Task: estimate the r²SCAN result for an In atom (neighbours O at 2.13, 2.15, 2.16, 2.16, 2.17 and 2.60 Å; nearest metal Ga at 2.97 Å; 4.24 Å from the defect) at an O vacancy (charge +1; the missing O was bonded to 2 In and 1 Ga; nearest metals Ga at 1.8 Å, In at 2.1 Å, In at 2.7 Å, In at 2.9 Å and In at 3.7 Å) in amorphous InGaO_x (In/Ga = 3/1) (remark: a learned potential made the glass; this form is never the stable one in HSE06).
Answer: net s spin on the atom (in its PAW sphere) 0.002 electrons, net p spin on the atom (in its PAW sphere) 0.000 electrons and net d spin on the atom (in its PAW sphere) 0.001 electrons

Task: estimate the r2SCAN+rVV10 result for a slab model of the orthorhombic Pca21 HfO₂ (111) surface (free-standing, 5 cation layers) (polar along c, each face carrying 1 NH₃ per 45 Å² surface cell) (remark: not checked against measurements).
Answer: effective coordination number in cation layer 1 (counted from the polarization's positive face) 5.8, effective coordination number in cation layer 2 (counted from the polarization's positive face) 6.7, effective coordination number in cation layer 3 (counted from the polarization's positive face) 6.6, effective coordination number in cation layer 4 (counted from the polarization's positive face) 6.6 and effective coordination number in cation layer 5 (counted from the polarization's positive face) 6.0

Q: What does scalar-relativistic MP2 give for a single gas-phase pair of neutral Rh and Bi atoms (lowest state identified, atoms colliding head-on, vs. initial relative kinetic energy) (remark: not checked against measurements; lacks spin-orbit coupling, which matters here)?
A: The distance of closest approach (at 30 eV) is 1.522 Å and the distance of closest approach (at 100 eV) is 1.267 Å.

Task: estimate the r2SCAN+rVV10 result for a rocksalt MgO/BeO (111) superlattice (stacking: 4/2 cation planes, applied stress: none, space group: P1) (remark: not checked against measurements; the rock-salt cell is partly reconstructed; functionals give different space groups).
Answer: mean bond length of Mg 2.079 Å, shortest bond of Mg 1.916 Å, effective coordination number of Mg 5.7, largest displacement of Mg from its ideal site 0.50 Å, mean bond length of Be 1.637 Å and shortest bond of Be 1.467 Å

Task: estimate the PBEsol on r2SCAN geometries result for substitutional Zr on the Al sublattice at an anti-phase boundary on (111) in cubic Al₃Sc intermetallic in Pm3̄m (1/2[11̄0] translation across the fault plane) (remark: not checked against measurements).
Answer: segregation energy (on the site nearest the fault plane, negative if bound) -0.338 eV and segregation energy (on the lowest site near the fault, negative if bound) -1.606 eV

Q: What does RPBE give for pseudomorphic V on Au(100) (remark: the same calculation in r2SCAN+rVV10 missed its lab check on wetting; a layer relaxed to another structure in this method)?
A: The energy per atom to add monolayer 2 from the unstrained bulk metal is -0.09 eV and the energy per atom to add monolayer 3 from the unstrained bulk metal is -0.22 eV.

Task: estimate the transition-state theory on r2SCAN+rVV10 result for the reaction O-H* + WCl5 → O-WCl4* + HCl on OH-terminated amorphous Al₂O₃ (7.2 OH nm⁻²) (at a gas pressure of 10 Pa, in a 1.11 nm² simulation cell) (remark: not checked against measurements; one patch of a glass that a learned potential made; the slab has a lower form; with estimated vibrations).
Answer: Arrhenius activation energy of desorption of the gaseous product (250 °C) 0.32 eV, log10 of the prefactor of desorption of the gaseous product in s⁻¹ (250 °C) 15.8 and log10 of the rate constant of desorption of the gaseous product in s⁻¹ (250 °C) 12.7

Task: estimate the r2SCAN+rVV10 result for a C atom (bonded to N and 3 C) of intact adsorbed tBuNH2 on bare Ru(0001) surface (surface concentration Γ = 0.99 nm⁻²).
Answer: bond length C-N 1.50 Å, shortest bond length C-C 1.52 Å, longest bond length C-C 1.53 Å and height above the adsorbate-free surface's top heavy atom 3.3 Å

Task: estimate the LC-ωPBE-D3(BJ)/SMD//B3LYP-D4 with no outer waters result for the aqueous conversion of [Fe(C2H8N2)2(H2O)2]³⁺ (octahedral, doublet, ligand bound by 4 amine N) to [Fe(C2H9N2)2(OH)2(H2O)2]³⁺ (octahedral, sextet, ligand bound by 2 amine N, protonated at amine N ×2) (balanced by liquid water; ligand, in any protonation state: ethylenediamine) (remark: not checked against measurements).
Answer: standard Gibbs energy change at 25 °C 13.5 kJ/mol

Q: What does r²SCAN give for gold diffusing by the vacancy mechanism in tetragonal molybdenum silicide MoSi₂ in I4/mmm (replacing silicon, with a silicon-site vacancy as its partner) (remark: not checked against measurements; activation energies built on it missed their lab check)?
A: The migration barrier (within the (001) plane) is 0.81 eV, the upper bound on the migration barrier (in all three dimensions) is 1.83 eV and the top of the highest hop in which the guest moves (above the lowest guest-vacancy pair) is 0.18 eV.

Q: What does r2SCAN+rVV10 give for non-polar orthorhombic (Pbcn) Hf0.5Zr0.5O2 with Sc on 6.25% of the cation sites, compensating vacancies on 1.56% of the O sites and uncompensated vacancies on 1.56% of the O sites (cell and ions relaxed to zero stress, single Hf₁₅Zr₁₅Sc₂O₆₂ SQS cell) (remark: not checked against measurements; a structure wasn't relaxed in its final electronic state; an electronic state is unsure)?
A: The energy relative to the polar Pca21 phase is 117.2 meV per formula unit.

Q: What does r²SCAN give for a Zn atom (bonded to 4 O; 3.78 Å from the defect) at interstitial H (charge -1; as H on metal; nearest metals Ga at 1.7 Å, Ga at 2.0 Å, Ga at 2.5 Å, Zn at 2.9 Å and Ga at 3.1 Å) in amorphous Ga-Zn oxide (Ga:Zn = 5:1) (remark: not checked against measurements; a learned potential made the glass; usually not the lowest form at this charge; without the cell's charged background, about 0.2 eV higher per unit of positive charge; with the core hole its sign may differ)?
A: The initial-state Zn 1s binding-energy shift (relative to its element's mean in the defect-free film) is 0.26 eV and the initial-state Zn 1s binding-energy shift (relative to the same atom without the defect) is -0.02 eV.

Q: What does rev-vdW-DF2 give for the reaction SiHOC(CH3)(CHC(CH3)(O))* → acac* + SiH* on Mo(110) (acac: acetylacetonate) (remark: this method missed its lab check)?
A: The activation barrier from the adsorbed reactant is 0.03 eV.

Q: What does rev-vdW-DF2 give for CCN on Si-terminated Mo₃Si(110) (remark: this method missed its lab check)?
A: The formation energy (against CH4(g), NH3(g) and H2(g)) is 3.97 eV.

Task: estimate the HISS result for zinc on the aluminum site near the interface of a-Al₂O₃ on a-InGaZn₄O₇ (4-coordinated site (all O) in amorphous Al₂O₃, 5.2 Å away from interface 1) (remark: one site in one model; a metastable level in HSE06; the same calculation in HSE06 missed its lab check).
Answer: transition level above valence band of amorphous InGaZn4O7 (+1/0) 1.66 eV and transition level above valence band of amorphous InGaZn4O7 (0/-1) 1.21 eV

Task: estimate the r²SCAN result for an O atom (bonded to 2 In and 1 Zn; 3.64 Å from the defect) at an O vacancy holding one H (charge +1; as H on metal; the missing O was bonded to 2 Ga and 1 Zn; nearest metals Ga at 1.8 Å, Ga at 2.0 Å, Zn at 2.7 Å, Zn at 2.9 Å and Zn at 3.2 Å) in amorphous InGaZnO4 (cooled at 3 K/ps) (remark: such values missed their lab check; a learned potential made the glass).
Answer: quadrupole coupling C_Q of ¹⁷O 4.69 MHz and field-gradient asymmetry η 0.54